Computed values

Task: estimate the r2SCAN, against HSE06's band edges result for interstitial hydrogen in ordered CsGa0.5Al0.5TiO4 in No. 4.
Answer: defect donor level below the conduction band edge 1.91 eV, acceptor level above the VBM 4.18 eV, ionisation energy of the defect's deepest level with respect to the closer band edge 1.91 eV and formation energy of H_i⁺ at the VBM relative to H2 gas -2.31 eV

Q: What does a learned potential, on a structure that the potential relaxed and DFT didn't give for Na2NiO3 in No. 70?
A: The mean atomic volume of the structure optimised with a machine-learned potential and not with DFT is 9.87 Å³ per atom, the MLFF formation energy E_form of the MLFF-optimised structure without DFT re-optimisation is -1.353 eV per atom and the MLIP energy above competing phases (MLIP-relaxed structure, no DFT relaxation) is 10 meV per atom.

Q: What does r2SCANh give for RbZr2N3 in No. 164?
A: The theoretical E_g is 2.50 eV.

Q: What does r2SCAN+rVV10 give for HfZrO4 in P-4m2?
A: The bulk modulus K is 203 GPa.

Task: estimate the r²SCAN result for Ba3NTe in No. 63.
Answer: formation energy -1.13 eV per atom

Q: What does DFT-LDA give for Lu2Sc4WN8 in No. 12?
A: The shear modulus is 149 GPa and the Young's modulus E is 357 GPa.

Q: What does r²SCAN give for Ag20Bi3RuF32 in No. 121?
A: The atomic volume is 14.6 Å³ per atom.

Task: estimate the HSE result for half-Heusler ZrPdGe.
Answer: theoretical smallest valence-to-conduction band separation at the same k-point 1.71 eV and theoretical band-gap energy (incl. SOC) 0.85 eV

Q: What does r2SCAN+rVV10 give for RbNa6Zn8InF24 in No. 146?
A: The shear modulus is 34 GPa and the Young's modulus E is 90 GPa.

Task: estimate the r²SCAN result for BaIr2P4(3 2 1) in No. 139.
Answer: work function 3.73 eV

Task: estimate the r2SCAN+U result for Tl2Mo3O12 in No. 148.
Answer: bulk modulus K 15 GPa

Task: estimate the r²SCAN result for YWN3 in No. 62.
Answer: atomic volume 14.8 Å³ per atom

Q: What does r2SCAN+rVV10 give for Cd2In2Se5 in No. 5?
A: The shear modulus is 15 GPa and the Young's modulus E is 40 GPa.

Task: estimate the r²SCAN result for zirconium vanadate in No. 205.
Answer: theoretical smallest valence-to-conduction band separation at the same k-point 3.01 eV
As measured, it has an optical gap of 2.05 eV (ceramic, 298 K, UV-vis absorption).

Task: estimate the r²SCAN result for Ca4P2S in No. 65.
Answer: theoretical E_g 0.00 eV

Task: estimate the r2SCAN+rVV10 result for Bi12BO20 in No. 197.
Answer: total magnetic moment per atom 0.03 μ_B/atom